[r2SCAN+rVV10] Sb2AsP in #8: electron mass within layers = 1.1 m_e, electron density of states mass = 0.98 m_e, effective density of conduction states at 300 K = 2.4e+19 per cm³, distance to the next conduction band = 1.32 eV, hole mass = 0.19 m_e, hole mass within layers = 0.13 m_e
[r2SCAN+rVV10] HfNpS4 in #12: electron mass within layers = 3.2 m_e, electron density of states mass = 4.3 m_e, effective density of conduction states at 300 K = 2.3e+20 per cm³, distance to the next conduction band of its spin = 0.01 eV, hole mass = 4.5 m_e, hole mass within layers = 3.5 m_e
[r2SCAN+rVV10] InSbTe3 in #62: electron mass within layers = 0.34 m_e, electron density of states mass = 0.34 m_e, effective density of conduction states at 300 K = 5.1e+18 per cm³, distance to the next conduction band = 0.47 eV, hole mass = 0.51 m_e, hole mass within layers = 0.40 m_e
[r2SCAN+rVV10] OsTlNa2Br8 in #10: electron mass within layers = 0.66 m_e, electron density of states mass = 2.1 m_e, effective density of conduction states at 300 K = 7.6e+19 per cm³, distance to the next conduction band of its spin = 0.10 eV, hole mass = 6.8 m_e, hole mass within layers = 7.9 m_e
[r2SCAN+rVV10] WNCl3 in P-1: electron mass within layers = 5.7 m_e, electron density of states mass = 11 m_e, effective density of conduction states at 300 K = 8.9e+20 per cm³, distance to the next conduction band = 0.01 eV, hole mass = 2.6 m_e, hole mass within layers = 1.8 m_e
[r2SCAN+rVV10] MgPtCl6 in C2/m: electron mass within layers = 1.8 m_e, electron density of states mass = 4.1 m_e, effective density of conduction states at 300 K = 2.1e+20 per cm³, distance to the next conduction band = 0.10 eV, hole mass = 1.8 m_e, hole mass within layers = 1.2 m_e
[r2SCAN+rVV10] ScBr4 in #12: electron mass within layers = 1.2 m_e, electron density of states mass = 4.4 m_e, effective density of conduction states at 300 K = 2.3e+20 per cm³, distance to the next conduction band = 0.75 eV, hole mass = 5.3 m_e, hole mass within layers = 8.1 m_e
[r2SCAN+rVV10] Er2OBr3 in #12: electron mass within layers = 1.6 m_e, electron density of states mass = 2.5 m_e, effective density of conduction states at 300 K = 1e+20 per cm³, distance to the next conduction band = 0.58 eV, hole mass = 10 m_e, hole mass within layers = 7.3 m_e
[r2SCAN+rVV10] MoTe3 in #14: electron mass within layers = 0.76 m_e, electron density of states mass = 1.1 m_e, effective density of conduction states at 300 K = 3e+19 per cm³, distance to the next conduction band of its spin = 0.27 eV, hole mass = 2.3 m_e, hole mass within layers = 1.7 m_e
[r2SCAN+rVV10] Ta2MnS6 in #2: electron mass within layers = 0.97 m_e, electron density of states mass = 2.0 m_e, effective density of conduction states at 300 K = 7.3e+19 per cm³, distance to the next conduction band of its spin = 0.08 eV, hole mass = 2.0 m_e, hole mass within layers = 1.4 m_e
[r2SCAN+rVV10] Hg3SbBr3 in #6: electron mass within layers = 0.11 m_e, electron density of states mass = 0.20 m_e, effective density of conduction states at 300 K = 2.3e+18 per cm³, distance to the next conduction band = 0.86 eV, hole mass = 0.19 m_e, hole mass within layers = 0.13 m_e
[r2SCAN+U] NaLuFeO3 in Cmcm: electron mass within layers = 0.74 m_e, electron density of states mass = 0.67 m_e, effective density of conduction states at 300 K = 1.4e+19 per cm³, distance to the next conduction band of its spin = 0.67 eV, hole mass = 47 m_e, hole mass within layers = 42 m_e
[r2SCAN+rVV10] TlAuBr6 in P-1: electron mass within layers = 1.1 m_e, electron density of states mass = 2.4 m_e, effective density of conduction states at 300 K = 9.5e+19 per cm³, distance to the next conduction band = 0.59 eV, hole mass = 3.4 m_e, hole mass within layers = 2.7 m_e
[r2SCAN+rVV10] Tc2LiBr8 in #1: electron mass within layers = 5.5 m_e, electron density of states mass = 4.3 m_e, effective density of conduction states at 300 K = 2.2e+20 per cm³, distance to the next conduction band of its spin = 0.10 eV, hole mass = 15 m_e, hole mass within layers = 11 m_e
[r2SCAN+rVV10] Ba(OH)Br·4H2O in #2: electron mass within layers = 0.45 m_e, electron density of states mass = 0.49 m_e, effective density of conduction states at 300 K = 8.5e+18 per cm³, distance to the next conduction band = 1.79 eV, hole mass = 7.3 m_e, hole mass within layers = 5.0 m_e
[r2SCAN+rVV10] Ta2FeS6 in #8: electron mass within layers = 1.5 m_e, electron density of states mass = 3.7 m_e, effective density of conduction states at 300 K = 1.8e+20 per cm³, distance to the next conduction band = 0.00 eV, hole mass = 2.9 m_e, hole mass within layers = 2.1 m_e
[r2SCAN+rVV10] C12H12NaO12Tb in #20: electron mass within layers = 2.3 m_e, electron density of states mass = 3.1 m_e, effective density of conduction states at 300 K = 1.4e+20 per cm³, distance to the next conduction band = 0.52 eV, hole mass = 3.1 m_e, hole mass within layers = 2.0 m_e
[r2SCAN+rVV10] V2Te3 in #12: electron mass within layers = 3.0 m_e, electron density of states mass = 8.7 m_e, effective density of conduction states at 300 K = 6.4e+20 per cm³, distance to the next conduction band of its spin = 0.11 eV, hole mass = 0.59 m_e, hole mass within layers = 0.43 m_e
[r2SCAN+rVV10] LiScGeS3 in P21/m: electron mass within layers = 0.68 m_e, electron density of states mass = 2.2 m_e, effective density of conduction states at 300 K = 8.2e+19 per cm³, distance to the next conduction band = 0.35 eV, hole mass = 1.5 m_e, hole mass within layers = 2.0 m_e
[r2SCAN+rVV10] CrTe3 in #14: electron mass within layers = 0.57 m_e, electron density of states mass = 2.0 m_e, effective density of conduction states at 300 K = 7.3e+19 per cm³, distance to the next conduction band of its spin = 0.00 eV, hole mass = 0.98 m_e, hole mass within layers = 1.1 m_e
[r2SCAN+U+rVV10] V5NaBr12 in #1: electron mass within layers = 12 m_e, electron density of states mass = 6.0 m_e, effective density of conduction states at 300 K = 3.7e+20 per cm³, distance to the next conduction band of its spin = 1.53 eV, distance to the conduction bottom of the other spin = 1.52 eV, hole mass = 16 m_e
[r2SCAN+rVV10] O2ZrF5 in #65: electron mass within layers = 2.5 m_e, electron density of states mass = 3.1 m_e, effective density of conduction states at 300 K = 1.4e+20 per cm³, distance to the next conduction band of its spin = 0.50 eV, distance to the conduction bottom of the other spin = 1.13 eV, hole mass = 2.3 m_e
[r2SCAN+rVV10] HfPuBr6 in #12: electron mass within layers = 0.49 m_e, electron density of states mass = 3.5 m_e, effective density of conduction states at 300 K = 1.7e+20 per cm³, distance to the next conduction band of its spin = 0.10 eV, hole mass = 3.9 m_e, hole mass within layers = 2.9 m_e
[r2SCAN+rVV10] InAtBr2 in #12: electron mass within layers = 0.37 m_e, electron density of states mass = 0.33 m_e, effective density of conduction states at 300 K = 4.7e+18 per cm³, distance to the next conduction band = 0.40 eV, hole mass = 0.83 m_e, hole mass within layers = 1.1 m_e
[r2SCAN+rVV10] SrSAt in #12: electron mass within layers = 1.4 m_e, electron density of states mass = 2.8 m_e, effective density of conduction states at 300 K = 1.2e+20 per cm³, distance to the next conduction band = 0.72 eV, hole mass = 1.1 m_e, hole mass within layers = 1.4 m_e
[r2SCAN+rVV10] GeSe in #63: electron mass within layers = 1.4 m_e, electron density of states mass = 0.90 m_e, effective density of conduction states at 300 K = 2.1e+19 per cm³, distance to the next conduction band = 0.96 eV, hole mass = 0.12 m_e, hole mass within layers = 0.086 m_e
[r2SCAN+rVV10] Cu5AgCl12 in #2: electron mass within layers = 3.6 m_e, electron density of states mass = 3.4 m_e, effective density of conduction states at 300 K = 1.6e+20 per cm³, distance to the next conduction band of its spin = 0.40 eV, distance to the conduction bottom of the other spin = 0.41 eV, hole mass = 1.8 m_e
[r2SCAN+rVV10] C2H5Li2NO6S in #33: electron mass within layers = 3.2 m_e, electron density of states mass = 6.3 m_e, effective density of conduction states at 300 K = 4e+20 per cm³, distance to the next conduction band = 0.00 eV, hole mass = 18 m_e, hole mass within layers = 13 m_e
[r2SCAN+rVV10] GdS2Br2 in #2: electron mass within layers = 6.6 m_e, electron density of states mass = 13 m_e, effective density of conduction states at 300 K = 1.1e+21 per cm³, distance to the next conduction band of its spin = 1.19 eV, hole mass = 29 m_e, hole mass within layers = 34 m_e
[r2SCAN+U+rVV10] CrOF in #63: electron mass within layers = 1.1 m_e, electron density of states mass = 2.0 m_e, effective density of conduction states at 300 K = 7.2e+19 per cm³, distance to the next conduction band of its spin = 0.15 eV, distance to the conduction bottom of the other spin = 0.92 eV, hole mass = 1.6 m_e
[r2SCAN+rVV10] C2H8AgClN2O4 in #14: electron mass within layers = 1.1 m_e, electron density of states mass = 1.9 m_e, effective density of conduction states at 300 K = 6.4e+19 per cm³, distance to the next conduction band = 0.16 eV, hole mass = 3.7 m_e, hole mass within layers = 3.0 m_e
[r2SCAN+rVV10] HgS in #59: electron mass within layers = 0.088 m_e, electron density of states mass = 0.10 m_e, effective density of conduction states at 300 K = 7.9e+17 per cm³, distance to the next conduction band = 1.45 eV, hole mass = 0.31 m_e, hole mass within layers = 0.22 m_e